{"formula": "orthorhombic IrCdIn", "sg": "Pmmm, orthorhombic", "case": "(110) slab", "xc": "r²SCAN", "surface energy γ [J/m^2]": 1.21}
{"formula": "hexagonal ZrMnGe", "sg": "P-62m, hexagonal", "xc": "r²SCAN", "calculated density [g/cm^3]": 7.05, "E_hull (compound itself excluded from the hull) [meV/atom]": -105, "E_coh per atom [eV atom⁻¹]": 4.98, "density of states at the Fermi level [per eV per atom]": 0.34}
{"formula": "hexagonal YPt2B", "sg": "P6222, hexagonal", "case": "(10-11) slab", "xc": "r²SCAN", "work function Φ [eV]": 3.11}
{"formula": "fergusonite LaNbO4", "sg": "C2/c", "case": "neutral La vacancy, La-rich", "xc": "r²SCAN", "E_form [eV]": 14.34}
{"formula": "rhombohedral Bi6OsO12", "sg": "R-3, rhombohedral", "xc": "r²SCAN", "bulk modulus B [GPa]": 75}
{"formula": "monoclinic Sc3ZrO6", "sg": "P21/m, monoclinic", "xc": "r²SCAN", "E_form [eV atom⁻¹]": -3.67}
{"formula": "tetragonal Cu4ZrS4", "sg": "I-42m, tetragonal", "xc": "r²SCAN", "volume [Å3/atom]": 18.4}
{"formula": "monoclinic NaCuS2", "sg": "P21/c, monoclinic", "xc": "DD-r²SCANH with spin-orbit coupling", "minimum direct energy gap less the fundamental gap with the dielectric-dependent hybrid DD-r²SCANH [eV]": 0.44}